First-principles data

| crystal | case | functional | remark | lowest unoccupied level of the slab's upper half (relative to vacuum) [eV] |
|---|---|---|---|---|
| rearranged bare β-phase Si3N4(0001) after 5.3 replacements per nm² of 2 N by 3 O | lateral cell area of 1.50 nm² | HSE06//r2SCAN+rVV10 | a rebuilt layer, which a real surface needn't reach; the slab may be too thin | -2.04 |